Computed values

DFT-PBEsol run on Ag1 As2 Sc1 (space group No. 129) finished: formation energy = -0.67 eV per atom
SevenNet-l3i5 (machine-learned potential) run on ordered Na0.25Li0.75O (space group No. 12) finished: formation energy = -1.27 eV per atom
r2SCAN+SOC run on CdHg4Te5 (space group I-4) finished: formation energy = -0.29 eV per atom
DFT-HSE06 run on chalcopyrite BeSiAs2 (space group No. 122) finished: formation energy = -0.31 eV per atom
DFT-PBEsol run on Al6 Cu1 Pt1 (space group No. 47) finished: formation energy = -0.30 eV per atom
DFT-r2SCAN run on ordered Ba0.5Sr0.5Se0.75Te0.25 (space group No. 47) finished: formation energy = -2.25 eV per atom
SevenNet-0 (machine-learned potential) run on CaGe2O5 (space group Pbam) finished: formation energy = -2.12 eV per atom
DFT-HSE06 run on Cu1 Hf2 Pd1 (space group No. 123) (remark: doubtful: it includes the strain energy of another functional's geometry) finished: formation energy = -0.37 eV per atom
PET-OMat-S (machine-learned potential) run on Ir3 La1 Mg3 Y2 (space group No. 38) finished: formation energy = -0.65 eV per atom
SevenNet-l3i5 (machine-learned potential) run on Mo2 S6 Se2 Ta1 V1 (space group No. 6) (remark: doubtful: it includes the strain energy of another functional's geometry) finished: formation energy = -0.85 eV per atom
r2SCAN+SOC run on Al2 Cu3 Pd4 (space group No. 164) (remark: doubtful: it includes the strain energy of another functional's geometry) finished: formation energy = -0.54 eV per atom
r2SCAN+D3(BJ) run on Hf1 Nb2 S8 Ta1 (space group No. 12) finished: formation energy = -1.40 eV per atom